Relaxed structures from a DFT study of La on Hf's site next to W on Hf's site in HfO2 (P21/c)

They can include metastable forms, forms that only their symmetry keeps from distorting, and reference structures, such as a clean host or a free molecule. Many lattices were held, and may come from another functional. Learned potentials proposed many of the starting structures, and made any amorphous part.

A supercell with the defect (46 Hf, 1 La, 96 O and 1 W atoms, charge +2, net moment 1 μB), relaxed in HSE06:
144
Lattice="-4.2489 10.3633 -5.2169 4.2489 10.3633 5.2169 11.0918 -5.1816 -5.2374" pbc="T T T"
La 7.861 5.27 -8.968
O 6.129 6.564 -7.876
O 6.555 3.732 -7.677
O 6.699 9.046 -7.739
O 8.502 11.22 -7.097
O 8.483 0.874 -7.039
O 3.356 6.036 -7.037
O 8.564 6.072 -6.876
Hf 5.097 10.129 -6.757
Hf 5.082 4.962 -6.744
Hf 7.272 2.341 -6.29
Hf 7.295 7.55 -6.289
Hf 2.226 7.558 -6.339
O 9.035 -1.707 -6.03
O 3.897 3.468 -6.002
O 9.009 3.452 -6.019
O 3.922 8.631 -6.037
O -1.271 8.694 -5.987
O 9.03 8.666 -6.035
O 10.897 -3.857 -5.434
O 0.645 6.424 -5.369
O 5.721 11.613 -5.353
O 5.728 1.245 -5.332
O 10.85 1.244 -5.335
O 5.733 6.427 -5.304
O 10.908 6.46 -5.331
O 10.847 11.572 -5.343
O 0.587 11.687 -5.332
O 6.215 3.917 -5.082
O 1.104 9.116 -5.135
O 6.212 9.1 -5.12
O 8.03 12.042 -4.462
O 2.936 12.085 -4.453
O 8.039 1.708 -4.406
O 2.923 6.908 -4.423
O 8.034 6.932 -4.385
O -1.942 12.287 -4.409
Hf -0.416 7.848 -4.263
Hf 9.704 13.134 -4.152
Hf 4.661 13.165 -4.159
Hf 9.786 -2.397 -4.141
Hf 4.651 2.799 -4.138
Hf 9.737 2.802 -4.116
Hf 4.643 7.99 -4.142
Hf 9.755 8 -4.137
W -0.426 13.266 -4.128
Hf 6.88 0.19 -3.702
Hf 11.942 0.223 -3.723
Hf 1.789 5.385 -3.701
Hf 6.87 5.407 -3.694
Hf 12 5.412 -3.683
Hf 1.754 10.618 -3.744
Hf 6.853 10.565 -3.701
Hf 11.978 10.569 -3.697
Hf 6.882 15.756 -3.717
O 8.61 -0.887 -3.421
O 3.476 4.298 -3.388
O 8.589 4.327 -3.429
O 3.446 9.507 -3.438
O 8.58 9.487 -3.415
O 3.468 14.668 -3.423
O 8.582 14.666 -3.424
O -1.123 9.496 -3.289
O 0.183 11.916 -2.854
O 5.314 1.323 -2.725
O 10.424 1.322 -2.748
O 5.293 6.525 -2.717
O 10.422 6.518 -2.737
O 0.232 6.56 -2.725
O 10.409 11.646 -2.743
O 5.29 11.691 -2.741
O 5.31 16.876 -2.744
O 5.787 -1.34 -2.513
O 10.875 3.842 -2.502
O 0.69 3.863 -2.5
O 5.784 3.855 -2.462
O 5.755 9.032 -2.51
O 10.908 9.024 -2.519
O 0.643 14.245 -2.521
O 5.787 14.198 -2.518
O 0.74 9.167 -2.405
O 2.492 0.883 -1.778
O 7.619 0.85 -1.817
O 2.507 6.032 -1.803
O 7.602 6.052 -1.798
O 12.741 6.07 -1.837
O 2.446 11.247 -1.843
O 7.612 11.24 -1.83
O 2.511 16.418 -1.799
Hf 4.195 10.165 -1.552
Hf 4.247 15.315 -1.563
Hf 4.213 -0.202 -1.541
Hf -0.912 4.964 -1.524
Hf 4.248 5.009 -1.548
Hf 9.331 4.978 -1.534
Hf 9.328 10.147 -1.546
Hf -0.888 15.345 -1.479
Hf -0.896 10.149 -1.326
Hf 1.329 2.419 -1.14
Hf 6.468 2.352 -1.119
Hf 11.54 2.368 -1.112
Hf 6.449 7.574 -1.091
Hf 11.56 7.564 -1.093
Hf 6.447 12.734 -1.093
Hf 1.359 12.78 -1.066
Hf 1.281 17.924 -1.111
Hf 1.343 7.516 -1.046
O 3.147 3.453 -0.756
O 8.143 3.472 -0.818
O 13.185 3.488 -0.821
O 3.018 8.651 -0.808
O 8.154 8.653 -0.804
O 3.055 13.836 -0.815
O 4.901 6.421 -0.107
O 9.998 6.444 -0.128
O 4.868 11.623 -0.141
O 0.111 19.327 -0.022
O 0.29 3.922 0.113
O 10.451 3.92 0.097
O 5.335 9.113 0.09
O 10.477 9.102 0.093
O 0.261 14.283 0.113
O 5.36 14.295 0.101
O 5.29 3.88 0.208
O 0.235 9.086 0.172
O 2.099 6.849 0.778
O 7.185 6.93 0.807
O 12.321 6.888 0.776
O 2.099 12.084 0.792
O 7.179 12.08 0.8
O 2.033 17.325 0.819
Hf 3.797 7.997 1.07
Hf 8.913 7.995 1.071
Hf 3.804 13.173 1.07
Hf 6.005 10.576 1.508
Hf 6.044 5.444 1.55
O 2.72 4.261 1.725
O 2.604 9.473 1.813
O 7.725 9.495 1.821
O 2.64 14.703 1.796
O 4.438 6.529 2.498
O 4.465 11.713 2.462
O 4.928 9.038 2.682
Hf 3.339 10.134 3.675
